Simulation summary

ZrV2N [Cmmm] by r²SCAN → longest distance from Zr to its first shell of neighbours 2.289 Å